Relaxed structures from a DFT study of these cases:
- a Ga dangling bond (backed by three N) with Zn in place of the Ga near the interface of SiO2 on the polar faces of Al0.25Ga0.75N
- a Ga dangling bond (backed by three N) near the interface of SiO2 on the polar faces of Al0.25Ga0.75N

They can include metastable forms and reference structures, such as a clean host or a free molecule. Learned potentials proposed many of the starting structures, and made any amorphous part.

A periodic cell (Al20Ga58H5N75O73Si33Zn), relaxed in r2SCAN:
265
Lattice="11.4786 0 0 -0.4415 11.4701 0 0.8757 -0.6175 24.9292" pbc="T T T"
N 2.3 8.835 0.444
N 8.498 7.173 0.487
N 4.625 11.062 0.583
N 9.408 4.153 0.685
N 6.244 4.891 0.747
N 3.297 5.713 0.725
N 0.163 6.442 0.709
N 5.425 7.929 0.687
N 1.038 3.391 0.849
N 10.76 9.563 0.842
N 7.789 10.322 0.838
N 1.885 0.414 0.861
N 10.378 1.129 0.927
N 7.229 1.901 0.865
N 4.138 2.694 0.952
Ga 10.297 7.711 1.233
Ga 4.097 9.298 1.215
Ga 6.796 0.081 1.347
Ga 3.749 0.847 1.313
Ga 11.159 4.696 1.344
Ga 8.035 5.403 1.254
Ga 1.923 7.029 1.272
Ga 7.224 8.512 1.306
Al 1.057 10.065 1.282
Ga 9.018 2.389 1.407
Ga 2.79 3.971 1.432
Al 5.023 6.171 1.379
Al 9.489 10.852 1.436
Al 0.598 1.654 1.458
Ga 5.915 3.167 1.501
N 8.044 5.45 3.243
N 10.283 7.722 3.213
N 4.114 9.228 3.219
N 1.109 9.985 3.199
N 6.783 0.088 3.298
N 3.734 0.857 3.286
N 0.634 1.646 3.322
N 11.179 4.69 3.289
N 5.014 6.219 3.28
N 1.98 7.014 3.26
N 7.168 8.485 3.255
N 9.453 10.795 3.309
N 8.983 2.406 3.35
N 5.917 3.206 3.414
N 2.815 3.998 3.365
Ga 1.957 0.33 3.878
Ga 10.333 1.124 3.932
Ga 9.4 4.211 3.928
Al 6.329 4.978 3.921
Al 3.27 5.749 3.913
Ga 0.171 6.483 3.878
Ga 8.524 7.224 3.894
Al 5.432 7.99 3.865
Al 2.39 8.763 3.883
Ga 10.79 9.502 3.864
Ga 7.67 10.275 3.916
Ga 4.582 11.022 3.917
Ga 7.219 1.873 3.967
Ga 4.129 2.656 3.951
Ga 1.04 3.437 3.954
N 1.947 0.343 5.823
N 6.339 4.978 5.816
N 3.243 5.758 5.818
N 8.536 7.25 5.848
N 5.426 8.031 5.778
N 2.415 8.742 5.81
N 10.786 9.514 5.813
N 10.331 1.114 5.867
N 7.204 1.84 5.903
N 4.124 2.654 5.893
N 1.007 3.448 5.887
N 9.455 4.217 5.876
N 0.197 6.453 5.853
N 7.635 10.312 5.874
N 4.611 11.01 5.883
Al 1.937 6.988 6.424
Al 6.777 0.09 6.485
Ga 3.71 0.841 6.477
Ga 0.628 1.625 6.477
Ga 8.994 2.4 6.46
Ga 5.913 3.191 6.486
Ga 2.791 3.963 6.474
Al 11.195 4.7 6.462
Ga 8.093 5.467 6.519
Ga 5.024 6.251 6.503
Ga 10.316 7.745 6.464
Ga 7.188 8.509 6.498
Al 4.153 9.258 6.452
Ga 1.067 10.034 6.457
Ga 9.443 10.782 6.451
N 11.198 4.671 8.349
N 1.941 6.969 8.324
N 6.775 0.11 8.382
N 3.685 0.883 8.43
N 0.663 1.578 8.421
N 8.996 2.388 8.38
N 5.888 3.232 8.437
N 2.824 3.924 8.422
N 10.294 7.772 8.413
N 4.192 9.233 8.367
N 1.079 10.099 8.422
N 9.453 10.768 8.389
N 8.052 5.45 8.472
N 5.08 6.253 8.497
N 7.15 8.485 8.464
Al 4.146 2.668 8.937
Ga 2.393 8.766 8.922
Ga 10.323 1.102 8.982
Ga 7.226 1.911 9.027
Ga 9.43 4.17 9.028
Ga 3.293 5.712 9.039
Ga 0.136 6.466 8.957
Ga 7.673 10.285 9.007
Ga 4.575 11.044 9.03
Al 1.971 0.371 9.053
Ga 1.027 3.385 9.059
Al 6.337 4.954 9.133
Ga 8.531 7.245 9.111
Ga 10.794 9.539 9.08
Al 5.44 8.014 9.154
N 4.159 2.686 10.769
N 10.313 1.11 10.886
N 9.443 4.109 10.939
N 0.173 6.489 10.883
N 2.371 8.704 10.857
N 7.707 10.291 10.927
N 2.004 0.393 11.002
N 7.285 1.913 10.977
N 0.954 3.285 11.023
N 3.247 5.796 11.036
N 4.551 11.017 11.019
N 6.335 4.935 11.092
N 8.552 7.25 11.054
N 5.368 8.09 11.146
N 10.843 9.578 11.083
Al 1.89 6.973 11.213
Zn 2.764 3.922 11.348
Ga 6.808 0.116 11.525
Ga 3.821 0.996 11.506
Ga 11.209 4.674 11.542
Ga 9.445 10.827 11.537
Al 0.558 1.527 11.579
Al 9.043 2.369 11.562
Ga 5.851 3.081 11.572
Ga 1.192 10.061 11.587
Ga 8.173 5.411 11.662
Ga 7.233 8.546 11.697
Al 3.96 9.337 11.653
Ga 5.003 6.225 11.795
Ga 10.346 7.743 11.751
O 5.085 1.968 13.023
O 2.663 9.767 13.107
O 11.722 0.926 13.195
O 6.949 -0.046 13.299
O 9.331 2.132 13.256
O 11.396 5.133 13.286
H 10.549 7.857 13.266
O 8.694 5.257 13.382
O 7.512 8.924 13.472
O 5.008 6.026 13.623
O 9.086 11.033 13.763
Si 10.303 1.07 13.971
Si 7.497 10.421 14.053
Si 10.08 5.236 14.198
Si 5.18 2.273 14.627
O 3.272 7.698 14.577
Si 2.998 9.281 14.669
O 6.356 3.412 14.777
Si 4.122 6.351 14.928
O 4.393 10.04 14.898
O 3.673 2.741 15.025
O 2.949 5.226 15.125
O 10.134 4.002 15.238
O 10.088 6.552 15.181
O 10.624 1.454 15.507
O 5.544 1.026 15.577
O 6.905 10.504 15.573
O 1.132 3.245 15.692
Si 2.664 3.765 15.771
O 1.889 9.533 15.819
O 7.735 5.586 15.89
Si 5.352 10.924 15.854
Si 11.045 2.953 16.023
Si 7.107 4.069 16.067
O 4.987 6.552 16.325
Si 8.932 6.666 16.286
O 8.621 8.265 16.516
O 10.916 9.646 16.639
O 8.119 2.997 16.735
O 5.917 4.266 17.155
Si 0.962 9.382 17.159
O 3.025 3.828 17.322
Si 9.467 9.387 17.345
O 4.861 10.549 17.34
O 10.602 3.057 17.59
O 8.617 10.746 17.625
Si 5.566 5.763 17.661
O 9.449 6.176 17.743
O 1.063 7.921 17.902
Si 9.042 2.961 18.08
O 1.431 10.523 18.235
O 6.897 6.294 18.477
Si 3.123 4.605 18.717
O 4.377 5.637 18.74
O 9.868 8.9 18.842
O 8.852 1.584 18.882
O 1.806 5.519 18.935
Si 8.404 5.782 18.919
Si 4.916 10.99 18.895
Si 8.461 0.028 18.956
O 4.475 0.87 19.098
O 8.543 4.166 19.06
O 6.887 -0.097 19.153
Si 1.366 7.043 19.26
Si 1.677 -0.393 19.763
O 3.366 3.406 19.758
O 4.435 9.706 19.782
O 2.098 1.153 19.978
O 2.594 7.78 20.008
Si 3.58 1.838 20.063
Si 9.944 9.83 20.18
O 11.177 10.865 20.172
O 8.883 6.495 20.284
O 11.56 6.863 20.254
O 8.644 10.769 20.265
Si 3.257 9.077 20.71
O 2.127 10.23 20.809
Si 10.176 7.112 21.048
O 10.047 8.706 21.317
O 4.358 1.901 21.475
O 5.782 -0.263 22.076
O 3.643 8.635 22.23
Si 5.255 1.162 22.579
O 10.099 6.447 22.555
O 5.348 4.167 23.243
O 1.548 7.316 23.246
O 6.149 8.635 23.159
O 11.486 4.276 23.283
O 2.757 4.703 23.344
O 6.462 1.929 23.352
O 10.206 1.912 23.38
O 8.786 4.099 23.382
O 7.402 6.25 23.396
O 1.554 0.877 23.491
O 4.689 6.599 23.539
Si 2.702 8.376 23.547
Ga 6.022 10.375 23.519
O 8.21 -0.567 23.559
O 8.741 8.325 23.564
O 10.345 10.346 23.607
O 4.133 0.672 23.722
Ga 7.025 3.709 23.727
Ga 1.194 5.573 23.684
Si 8.96 6.738 23.675
O 2.026 9.867 23.662
Si 10.216 3.457 23.796
Si 6.155 7.233 23.839
Ga 11.289 0.588 23.876
Si 4.208 5.069 23.853
Si 2.728 -0.05 24.029
Si 8.872 9.853 23.993
H 11.58 9.036 24.749
H 8.069 1.257 24.769
H 1.944 2.765 24.753
H 5.099 2.119 24.867

A periodic cell (Al20Ga58H5N75O73Si33Zn, charge +1, net moment 1 μB), relaxed in r2SCAN:
265
Lattice="11.4786 0 0 -0.4415 11.4701 0 0.8757 -0.6175 24.9292" pbc="T T T"
N 2.303 8.834 0.448
N 8.5 7.174 0.49
N 4.629 11.063 0.59
N 9.41 4.154 0.692
N 3.301 5.713 0.73
N 0.166 6.442 0.713
N 5.426 7.931 0.69
N 6.247 4.894 0.752
N 10.761 9.563 0.848
N 7.791 10.323 0.844
N 1.889 0.414 0.867
N 10.381 1.129 0.933
N 7.232 1.903 0.871
N 1.041 3.392 0.857
N 4.139 2.693 0.953
Ga 10.299 7.711 1.235
Ga 4.098 9.298 1.217
Ga 3.751 0.846 1.317
Ga 11.161 4.697 1.348
Ga 8.04 5.406 1.259
Ga 1.925 7.03 1.274
Ga 7.227 8.513 1.307
Al 1.059 10.064 1.284
Ga 6.801 0.082 1.352
Ga 9.022 2.39 1.41
Ga 2.792 3.971 1.436
Al 5.026 6.174 1.383
Al 9.492 10.853 1.441
Al 0.6 1.654 1.462
Ga 5.916 3.168 1.502
N 8.047 5.452 3.25
N 10.286 7.724 3.218
N 4.117 9.229 3.224
N 1.112 9.986 3.204
N 6.786 0.09 3.305
N 3.737 0.858 3.292
N 0.637 1.648 3.328
N 11.182 4.692 3.296
N 5.017 6.221 3.285
N 1.984 7.016 3.265
N 7.171 8.486 3.26
N 9.456 10.797 3.316
N 8.986 2.407 3.357
N 5.919 3.207 3.417
N 2.818 3.999 3.371
Ga 1.959 0.33 3.88
Ga 10.336 1.125 3.934
Ga 9.404 4.212 3.93
Al 6.332 4.979 3.923
Al 3.273 5.751 3.915
Ga 0.175 6.485 3.878
Ga 8.528 7.226 3.896
Al 5.436 7.992 3.867
Al 2.394 8.765 3.884
Ga 10.794 9.504 3.866
Ga 7.673 10.275 3.918
Ga 4.585 11.023 3.918
Ga 7.222 1.875 3.969
Ga 4.132 2.657 3.952
Ga 1.042 3.438 3.956
N 1.95 0.345 5.828
N 6.342 4.979 5.822
N 3.247 5.761 5.823
N 5.431 8.033 5.783
N 2.419 8.746 5.815
N 10.79 9.517 5.819
N 10.334 1.117 5.874
N 7.208 1.842 5.91
N 4.127 2.656 5.899
N 1.01 3.45 5.894
N 9.458 4.219 5.883
N 0.2 6.457 5.86
N 8.54 7.252 5.856
N 7.638 10.314 5.88
N 4.614 11.013 5.889
Al 1.942 6.992 6.424
Al 6.78 0.091 6.487
Ga 3.713 0.841 6.477
Ga 0.631 1.625 6.478
Ga 8.996 2.403 6.461
Ga 5.915 3.192 6.485
Ga 2.795 3.966 6.471
Al 11.198 4.705 6.461
Ga 8.096 5.47 6.517
Ga 5.028 6.254 6.501
Ga 10.321 7.749 6.465
Ga 7.191 8.512 6.498
Al 4.156 9.26 6.454
Ga 1.071 10.037 6.459
Ga 9.446 10.784 6.452
N 1.947 6.973 8.329
N 6.781 0.11 8.389
N 3.689 0.884 8.434
N 0.666 1.579 8.427
N 8.999 2.39 8.388
N 5.891 3.231 8.444
N 2.826 3.929 8.425
N 11.202 4.676 8.356
N 10.301 7.777 8.421
N 4.199 9.235 8.372
N 1.084 10.102 8.428
N 9.458 10.77 8.395
N 8.058 5.452 8.479
N 5.086 6.254 8.502
N 7.157 8.486 8.47
Al 4.147 2.666 8.933
Ga 2.399 8.772 8.925
Ga 10.328 1.101 8.985
Ga 7.228 1.91 9.029
Ga 1.033 3.384 9.048
Ga 9.434 4.172 9.024
Ga 3.298 5.717 9.035
Ga 0.146 6.473 8.957
Ga 7.68 10.287 9.01
Ga 4.579 11.045 9.032
Al 1.978 0.372 9.058
Al 6.34 4.954 9.131
Ga 8.539 7.25 9.11
Ga 10.802 9.545 9.087
Al 5.445 8.016 9.156
N 4.152 2.691 10.772
N 10.314 1.112 10.892
N 9.466 4.107 10.946
N 0.184 6.498 10.888
N 2.379 8.711 10.86
N 7.714 10.293 10.932
N 2.011 0.4 11.01
N 7.283 1.917 10.983
N 0.962 3.285 11.02
N 3.254 5.796 11.038
N 4.555 11.023 11.022
N 6.344 4.934 11.097
N 8.561 7.254 11.059
N 10.851 9.587 11.093
Al 1.902 6.985 11.218
N 5.373 8.092 11.153
Zn 2.768 3.939 11.346
Ga 6.808 0.117 11.53
Ga 3.826 0.999 11.527
Ga 11.227 4.692 11.547
Al 0.56 1.522 11.589
Al 9.041 2.365 11.578
Ga 5.849 3.085 11.587
Ga 1.202 10.067 11.608
Ga 9.448 10.829 11.56
Ga 8.168 5.43 11.663
Ga 7.231 8.554 11.704
Al 3.963 9.344 11.662
Ga 5.007 6.235 11.807
Ga 10.356 7.756 11.759
O 5.075 1.957 13.019
O 2.655 9.784 13.107
O 11.724 0.92 13.201
O 6.956 -0.047 13.301
O 9.339 2.131 13.267
O 11.401 5.13 13.291
H 10.547 7.857 13.276
O 8.71 5.211 13.37
O 7.517 8.922 13.476
O 5.016 6.01 13.625
O 9.088 11.03 13.761
Si 10.308 1.066 13.984
Si 7.497 10.418 14.064
Si 10.094 5.221 14.214
O 3.274 7.693 14.533
Si 5.174 2.266 14.63
Si 2.996 9.275 14.667
O 6.357 3.398 14.766
Si 4.117 6.348 14.922
O 4.396 10.027 14.887
O 3.67 2.744 15.019
O 2.941 5.226 15.116
O 10.144 3.993 15.247
O 10.072 6.551 15.165
O 10.629 1.447 15.518
O 5.532 1.014 15.573
O 6.899 10.501 15.577
O 1.134 3.239 15.697
Si 2.665 3.767 15.773
O 1.892 9.513 15.819
O 7.731 5.583 15.858
Si 5.342 10.913 15.857
Si 11.052 2.943 16.041
Si 7.102 4.067 16.058
O 4.975 6.561 16.319
Si 8.918 6.666 16.28
O 8.617 8.265 16.507
O 10.917 9.633 16.633
O 8.118 3.004 16.73
O 5.907 4.273 17.136
Si 0.962 9.37 17.161
O 3.029 3.835 17.32
Si 9.467 9.384 17.341
O 4.839 10.538 17.336
O 10.598 3.054 17.6
O 8.622 10.745 17.616
Si 5.558 5.768 17.654
O 9.44 6.165 17.729
O 1.063 7.91 17.902
Si 9.034 2.96 18.083
O 1.43 10.512 18.232
O 6.897 6.296 18.458
Si 3.124 4.607 18.72
O 4.377 5.64 18.739
O 9.863 8.893 18.838
Si 8.457 0.022 18.947
O 8.838 1.581 18.876
O 1.806 5.516 18.943
Si 8.399 5.78 18.915
Si 4.908 10.984 18.891
O 6.882 -0.109 19.132
O 4.474 0.87 19.096
O 8.533 4.165 19.06
Si 1.363 7.039 19.266
Si 1.67 -0.396 19.757
O 3.37 3.404 19.755
O 4.431 9.71 19.791
O 2.087 1.153 19.959
O 2.588 7.781 20.016
Si 3.568 1.833 20.052
Si 9.937 9.825 20.176
O 11.17 10.859 20.166
O 8.878 6.494 20.277
O 11.555 6.861 20.255
O 8.637 10.765 20.258
Si 3.249 9.08 20.713
O 2.122 10.237 20.811
Si 10.17 7.111 21.045
O 10.036 8.704 21.316
O 4.33 1.885 21.477
O 5.824 -0.244 22.076
O 3.64 8.65 22.238
Si 5.24 1.165 22.573
O 10.096 6.447 22.555
O 5.352 4.165 23.243
O 1.553 7.309 23.247
O 6.142 8.636 23.162
O 6.441 1.95 23.344
O 11.491 4.272 23.287
O 10.202 1.909 23.391
O 8.795 4.103 23.384
O 2.759 4.692 23.352
O 7.402 6.245 23.401
O 1.558 0.881 23.5
O 4.694 6.59 23.537
Ga 6.024 10.373 23.535
O 8.21 -0.564 23.568
O 8.732 8.325 23.57
Si 2.698 8.377 23.551
O 10.347 10.344 23.613
O 4.142 0.64 23.717
Ga 7.037 3.74 23.731
Ga 1.196 5.568 23.685
Si 8.962 6.738 23.677
O 2.008 9.861 23.674
Si 10.221 3.456 23.801
Si 6.156 7.234 23.841
Ga 11.291 0.587 23.879
Si 4.207 5.066 23.86
Si 2.724 -0.058 24.035
Si 8.874 9.853 23.998
H 8.082 1.257 24.774
H 1.945 2.766 24.76
H 11.58 9.038 24.756
H 5.098 2.12 24.868

A periodic cell (Al20Ga58H5N75O73Si33Zn, charge +2), relaxed in r2SCAN:
265
Lattice="11.4786 0 0 -0.4415 11.4701 0 0.8757 -0.6175 24.9292" pbc="T T T"
N 2.303 8.83 0.447
N 8.499 7.17 0.491
N 4.627 11.06 0.593
N 9.41 4.151 0.695
N 3.301 5.709 0.732
N 0.165 6.439 0.712
N 5.425 7.927 0.69
N 6.247 4.893 0.753
N 7.788 10.318 0.848
N 1.889 0.412 0.869
N 10.379 1.125 0.936
N 7.23 1.9 0.872
N 1.04 3.39 0.858
N 10.759 9.558 0.851
N 4.137 2.689 0.952
Ga 10.298 7.707 1.231
Ga 4.097 9.293 1.215
Ga 3.749 0.842 1.316
Ga 11.161 4.695 1.345
Ga 8.041 5.404 1.258
Ga 1.923 7.028 1.271
Ga 7.226 8.508 1.305
Al 1.058 10.06 1.279
Ga 6.8 0.078 1.351
Ga 9.022 2.386 1.409
Ga 2.79 3.968 1.435
Al 5.025 6.173 1.384
Al 9.49 10.848 1.438
Al 0.599 1.651 1.459
Ga 5.915 3.166 1.499
N 10.284 7.72 3.219
N 4.116 9.226 3.226
N 1.111 9.984 3.204
N 6.784 0.086 3.308
N 3.736 0.855 3.294
N 0.636 1.645 3.329
N 11.182 4.689 3.297
N 8.047 5.448 3.253
N 5.017 6.217 3.288
N 1.983 7.012 3.265
N 7.171 8.481 3.263
N 9.454 10.793 3.318
N 8.985 2.403 3.36
N 5.919 3.203 3.417
N 2.819 3.995 3.372
Ga 1.958 0.325 3.878
Ga 10.336 1.12 3.933
Ga 9.405 4.208 3.929
Al 6.33 4.975 3.923
Al 3.273 5.748 3.914
Ga 0.176 6.483 3.876
Ga 8.528 7.222 3.896
Al 5.434 7.989 3.868
Al 2.393 8.761 3.884
Ga 10.796 9.499 3.864
Ga 7.672 10.269 3.917
Ga 4.583 11.017 3.919
Ga 7.22 1.869 3.969
Ga 4.131 2.652 3.952
Ga 1.043 3.434 3.955
N 1.947 0.344 5.829
N 6.34 4.976 5.825
N 3.245 5.76 5.825
N 5.428 8.031 5.787
N 2.415 8.746 5.818
N 10.788 9.517 5.82
N 10.332 1.114 5.876
N 7.205 1.839 5.912
N 4.125 2.654 5.9
N 1.009 3.448 5.895
N 9.456 4.217 5.885
N 0.198 6.458 5.861
N 8.539 7.25 5.859
N 7.636 10.31 5.883
N 4.611 11.011 5.891
Al 1.94 6.992 6.424
Al 6.775 0.088 6.489
Ga 3.71 0.841 6.479
Ga 0.629 1.625 6.48
Ga 8.992 2.401 6.462
Ga 5.912 3.191 6.487
Ga 2.794 3.967 6.472
Al 11.198 4.706 6.461
Ga 8.092 5.467 6.517
Ga 5.025 6.253 6.503
Ga 10.318 7.748 6.465
Ga 7.186 8.509 6.5
Al 4.153 9.259 6.457
Ga 1.069 10.036 6.462
Ga 9.443 10.781 6.455
N 1.944 6.974 8.331
N 6.779 0.106 8.393
N 3.688 0.883 8.435
N 0.663 1.579 8.43
N 8.997 2.388 8.389
N 5.89 3.227 8.445
N 2.824 3.93 8.427
N 11.202 4.678 8.357
N 10.298 7.78 8.426
N 4.196 9.234 8.377
N 1.08 10.102 8.433
N 9.456 10.768 8.398
N 8.056 5.451 8.479
N 5.083 6.253 8.506
N 7.154 8.484 8.475
Al 4.144 2.662 8.937
Ga 2.397 8.772 8.933
Ga 10.328 1.099 8.991
Ga 7.226 1.907 9.032
Ga 9.435 4.17 9.026
Ga 3.295 5.718 9.04
Ga 0.149 6.473 8.957
Ga 7.679 10.286 9.018
Ga 4.574 11.044 9.037
Al 1.977 0.372 9.066
Ga 1.032 3.383 9.051
Al 6.336 4.951 9.136
Ga 8.538 7.247 9.111
Ga 10.804 9.547 9.098
Al 5.44 8.015 9.164
N 4.145 2.695 10.776
N 10.308 1.113 10.895
N 9.462 4.109 10.944
N 0.173 6.509 10.89
N 2.373 8.714 10.867
N 7.712 10.294 10.938
N 2.01 0.406 11.016
N 7.277 1.918 10.984
N 0.957 3.291 11.02
N 3.247 5.798 11.041
N 4.549 11.025 11.025
N 6.338 4.933 11.1
N 8.553 7.258 11.061
N 10.848 9.596 11.109
Al 1.896 6.99 11.231
N 5.368 8.094 11.158
Zn 2.762 3.944 11.355
Ga 6.798 0.119 11.535
Ga 3.823 1.004 11.545
Ga 11.219 4.697 11.55
Al 0.557 1.527 11.594
Al 9.034 2.37 11.585
Ga 5.841 3.088 11.598
Ga 1.205 10.077 11.63
Ga 9.438 10.835 11.592
Ga 8.157 5.427 11.669
Ga 7.22 8.556 11.714
Al 3.956 9.349 11.674
Ga 5 6.238 11.817
Ga 10.345 7.759 11.755
O 5.069 1.953 13.02
O 2.644 9.801 13.109
O 11.717 0.916 13.2
O 6.953 -0.049 13.302
O 9.337 2.136 13.268
O 11.398 5.149 13.287
H 10.5 7.876 13.284
O 8.707 5.215 13.37
O 7.518 8.925 13.48
O 5.015 6.01 13.628
O 9.084 11.035 13.756
Si 10.305 1.073 13.991
Si 7.491 10.42 14.074
Si 10.091 5.228 14.214
O 3.27 7.7 14.508
Si 5.168 2.271 14.634
Si 2.99 9.28 14.67
O 6.355 3.4 14.757
Si 4.109 6.356 14.922
O 4.393 10.03 14.88
O 3.665 2.754 15.014
O 2.933 5.234 15.11
O 10.145 4.002 15.245
O 10.068 6.563 15.158
O 10.626 1.455 15.521
O 5.526 1.017 15.572
O 6.892 10.505 15.582
O 1.13 3.246 15.694
Si 2.66 3.776 15.774
O 7.727 5.593 15.845
O 1.89 9.513 15.822
Si 5.331 10.916 15.861
Si 11.052 2.952 16.046
Si 7.096 4.077 16.051
O 4.962 6.576 16.317
Si 8.909 6.678 16.277
O 8.614 8.276 16.498
O 10.915 9.637 16.63
O 8.114 3.016 16.724
O 5.898 4.287 17.121
Si 0.957 9.372 17.165
O 3.026 3.846 17.319
Si 9.465 9.392 17.34
O 4.824 10.537 17.335
O 10.592 3.067 17.601
O 8.621 10.755 17.61
Si 5.55 5.779 17.65
O 9.433 6.174 17.723
O 1.059 7.911 17.901
Si 9.025 2.97 18.08
O 1.424 10.513 18.236
O 6.892 6.307 18.448
Si 3.121 4.615 18.721
O 4.373 5.648 18.738
O 9.856 8.899 18.837
Si 8.452 0.031 18.941
O 8.832 1.59 18.871
O 1.803 5.522 18.948
Si 8.392 5.789 18.91
Si 4.901 10.991 18.888
O 6.876 -0.1 19.12
O 4.467 0.875 19.093
O 8.522 4.175 19.055
Si 1.359 7.045 19.267
Si 1.661 -0.392 19.76
O 3.368 3.41 19.754
O 4.43 9.721 19.799
O 2.075 1.16 19.953
Si 3.556 1.838 20.045
O 2.582 7.79 20.019
Si 9.926 9.831 20.175
O 11.164 10.859 20.174
O 8.872 6.499 20.274
O 11.55 6.872 20.256
O 8.628 10.773 20.253
Si 3.244 9.089 20.713
O 2.12 10.25 20.817
Si 10.163 7.117 21.041
O 10.018 8.709 21.317
O 4.311 1.88 21.476
O 5.847 -0.229 22.075
O 3.638 8.662 22.242
Si 5.227 1.167 22.566
O 10.095 6.449 22.552
O 5.353 4.161 23.241
O 1.556 7.302 23.244
O 6.133 8.634 23.164
O 6.422 1.965 23.34
O 11.493 4.263 23.289
O 10.193 1.902 23.402
O 8.801 4.107 23.385
O 2.757 4.68 23.358
O 7.399 6.235 23.403
O 1.557 0.882 23.508
O 4.697 6.58 23.531
Si 2.693 8.376 23.548
Ga 6.021 10.37 23.538
O 8.206 -0.566 23.576
O 8.719 8.318 23.576
O 10.345 10.337 23.623
O 4.144 0.619 23.712
Ga 7.044 3.761 23.73
Ga 1.195 5.563 23.679
Si 8.961 6.733 23.674
O 1.993 9.854 23.684
Si 10.223 3.451 23.803
Si 6.155 7.229 23.84
Ga 11.289 0.581 23.875
Si 4.202 5.06 23.862
Si 2.719 -0.064 24.035
Si 8.87 9.847 24
H 8.087 1.252 24.776
H 1.944 2.765 24.761
H 11.578 9.034 24.758
H 5.097 2.117 24.867
